Simulation summary

r²SCAN+rVV10 run on monoclinic Hf2Ta3Nb3C8 (space group C2/m, #12), Zr_Hf defect, 1 in 4 finished: DOS within ~0.4 eV of EF = 0.302 states/eV per atom
r²SCAN run on tetragonal Sc2AgGa (space group P4/mmm, #123), Zn_Ga defect, 1 in 8 finished: substitutional energy = 0.52 eV
HSE06 run on triclinic In5AlAs4P2 (space group P1, #1) finished: volume = 26.4 Å³ per atom
LDA run on orthorhombic TlSnBr3 (space group Cmcm, #63), Cl_Br defect (4-fold site), 1 in 18 finished: substitutional energy = -0.14 eV
HISS run on Ta3Nb2TiC6 (space group P1) finished: DOS within ~0.4 eV of EF = 0.257 states/eV per atom
PBEsol run on In2SbP (space group P-4m2) finished: Hill-averaged shear modulus GH = 24.02 GPa, polycrystalline Young's modulus (Hill) = 62.50 GPa, ΔE_mix vs. F-43m InP and F-43m InSb = 49.19 meV/atom, isotropic Poisson ratio (VRH) = 0.301, speed of sound (longitudinal, polycrystalline) = 3.979 km s⁻¹, shear sound speed (polycrystalline) = 2.124 km s⁻¹
r²SCAN run on Ti6CBi2 (space group I4/mmm), (101) surface, 19.4 Å film (remark: doubtful: it includes the strain energy of another functional's geometry) finished: surface energy per unit area = 1.17 J m⁻²
LDA run on B2 YIn, neutral V_In defect, 32-atom cell, Y-rich (remark: doubtful: it includes the strain energy of another functional's geometry) finished: ΔEf = 0.58 eV
PET-OMat-S (machine-learned potential) run on monoclinic FeCo5B2 (space group P21, #4) finished: Hill-averaged shear modulus GH = 92.06 GPa, polycrystalline Young's modulus (Hill) = 242.0 GPa, highest Γ-point phonon frequency of the simulation cell = 619.4 cm^-1, ΔE_mix vs. Pnma Fe3B and Pnma Co3B = -6.490 meV/atom, isotropic Poisson ratio (VRH) = 0.314, speed of sound (longitudinal, polycrystalline) = 6.444 km s⁻¹
PBEsol+DMFT run on tetragonal Cr3NAs (space group I4/mcm, #140) finished: maximum long-time d-shell magnetic moment in the paramagnetic phase = 1.265 Bohr magnetons, instantaneous d-shell moment (maximum over sites) = 2.436 Bohr magnetons, effective mass enhancement = 2.326
rVV10 run on HfZrS3Se (space group C2/m) finished: bulk modulus B = 38 GPa
PBEsol run on trigonal CaScCu2Ge2(11-20) surface (space group P-3m1, #164), 4.2 Å film finished: surface energy per unit area = 1.40 J m⁻²
AM05 run on hexagonal Cu3Zn(10-10) surface (space group P63/mmc, #194), 8.8 Å film (remark: doubtful: it includes the strain energy of another functional's geometry) finished: surface energy per unit area = 1.89 J m⁻²
r²SCAN run on trigonal NiAgCu2Al6(11-20) surface (space group P3m1, #156), 8.3 Å film finished: WF = 4.68 eV
PET-MAD-S 1.6 (machine-learned potential) run on RaCd2Sb2 (space group P-3m1) finished: min. optical phonon freq. at Γ (imag. as negative) = 43.11 cm^-1
r²SCAN run on Hf3Zr2TiN6 (space group P-3m1), O substituting for N (site 2 of 3), 1 in 24 finished: substitutional energy = -1.23 eV
PBEsol run on monoclinic Au3Ag2CuIn2(010) surface (space group Cm, #8), 6.0 Å film finished: DOS within ~0.2 eV of EF = 0.341 states/eV per atom
r²SCAN run on tetragonal La2RhAl4Ge2 (space group I4/mmm, #139) finished: formation energy per atom = -0.83 eV/atom
HSE06+D3 run on B7N4P3 (space group Cm), sheet, 1 layer finished: average nearest-neighbor distance = 1.545 angstrom, thickness between the outermost atoms = 0.310 angstrom, a = 2.764 angstrom, b lattice parameter = 34.37 angstrom
HSE06 run on tetragonal Ti3Ta2NbRu6 (space group P4mm, #99), neutral V_Ti defect (site 1 of 3), 24-atom cell, from the pure elements (remark: doubtful: it includes the strain energy of another functional's geometry) finished: ΔEf = 2.23 eV
PBEsol run on orthorhombic ZrMoGe(100) surface (space group Pnma, #62), 3.5 Å film finished: WF = 3.59 eV
r²SCAN run on orthorhombic Mg2Zn3SSe4(100) surface (space group Imm2, #44), 8.0 Å film finished: theoretical direct gap Eg,dir = 2.778 eV
rVV10 run on orthorhombic Ga5As3Se3 (space group Pmm2, #25), Ge_As defect (site 1 of 2), 1 in 12 finished: substitutional energy = 0.94 eV
r²SCAN+rVV10 run on tetragonal TlCdF2Cl (space group P4mm, #99), Br_Cl defect, 25% Br finished: theoretical largest gap near EF = 2.708 eV, theoretical ε(lowest unoccupied) − ε(highest occupied) = 2.708 eV